First-principles data

According to HSE12s, MgSc2Fe [P4/mmm] has a polycrystalline Poisson's ratio ν (Hill average) of 0.164, a speed of sound (longitudinal, polycrystalline) of 6.557 km/s, a polycrystalline shear wave velocity of 4.158 km/s and a θD from elastic constants of 506.7 K. According to HSE06, Na2LiCa6N3Se3 [C2/m] (+3% equibiaxial strain in (100)) has a calculated Eg (direct) of 1.711 eV. At the PBEsol level, MgCoC4N4Se4 [I-4] shows a maximum atom-resolved spin moment of 2.261 Bohr magnetons. At the HSE06 level, Au2GaGe2 [Cmc21] shows an E_f of 0.02 eV/atom. At the PET-MAD-S 1.6 (machine-learned potential) level, Ba4SiCl4 [C2/m] shows an E_f of -2.11 eV/atom. At the PET-OMat-S (machine-learned potential) level, Sn4Co2PdNi [Amm2] shows a lowest zone-center optical phonon frequency (negative if imaginary) of 26.38 1/cm. At the r²SCAN level, Tl2TaSCl5 [I4mm] shows a V/N of 27.3 Å3/atom. At the PBEsol level, Sc3VCo4 [P4/mmm] shows an E_f of -0.28 eV/atom. According to r²SCAN, YPd2Ge2 [I4/mmm] has a V/N of 18.2 Å3/atom. At the mBEEF level, LaMnSbO6 [P312] (+2% equibiaxial strain in (0001)) shows a total magnetic moment per atom of 0.33 μ_B/atom. Experimentally, unstrained Si (Fd-3m) has a highest zone-centre phonon of 520 cm⁻¹ (Raman scattering). According to PET-MAD-S 1.6 (machine-learned potential), Si [C2/m] (+3.6% equibiaxial strain in (010)) (remark: without LO-TO splitting) has a maximum zone-center phonon frequency (no LO-TO splitting) of 496 1/cm. According to MACE-MPA-0 (machine-learned potential), Mg2NiGaO6 [R3] (-0.5% equibiaxial strain in (0001)) has a V/N of 9.9 Å3/atom. Experimentally, MnAu (distorted CsCl type, P4/mmm) has an ordered moment of 3.5 μB (for Mn). According to LDA, MnAu [Pm-3m] (remark: doubtful: the cell's symmetry or starting geometry may have kept it from a lower structure) has a near-Fermi-level density of states (DOS, window half-width ≈ 0.4 eV) of 0.639 states/eV per atom and a maximum atom-resolved spin moment of 3.651 Bohr magnetons. In experiments on SiO2 (amorphous), the electron mass is 0.5 m_e (film, tunnelling effective mass, thermally grown thin oxide, Fowler-Nordheim tunnelling). According to r2SCAN+D4, SiO2 [P6322] (-2.4% [0001] uniaxial strain) has a conduction-band effective mass of 0.57 m0. At the r2SCAN+SOC level, CaCrRh2 [P4/mmm] shows a total magnetic moment per atom of 0.68 μ_B/atom. At the PBEsol0 level, rhombohedral Lu6MoO12 (remark: without LO-TO splitting) shows a maximum zone-center phonon frequency (no LO-TO splitting) of 812 1/cm. According to PBEsol, MgLaNi2Sb2 [P-3m1] has an E_f of -0.66 eV/atom. At the HSE06 level, AgAlGeS4 [I-4] (+1% [001] uniaxial strain) shows a calculated band gap of 3.26 eV. According to WC, Sc4Sb3Se [Cmmm] (+1% equibiaxial strain in (001)) has a calculated band gap of 0.00 eV. At the HSE06 level, BaNiPb2 [Cmcm] (+0.5% [100] uniaxial strain) shows a calculated band gap of 0.00 eV. At the r²SCAN level, CsCoCl3 [P63/mmc] (+0.75% equibiaxial strain in (0001)) shows an εzz (z normal to the (0001) plane) of -0.184 %. At the HSE06 level, Mg3TeSe2 [Immm] shows a calculated band gap of 1.53 eV. At the rev-vdW-DF2 level, PbZnSSe [R3m] (at 2 GPa) shows a V/N of 26.4 Å3/atom. At the PBEsol level, Pb6SSe4Te [Cm] (at 4.5 GPa) shows a V/N of 26.7 Å3/atom.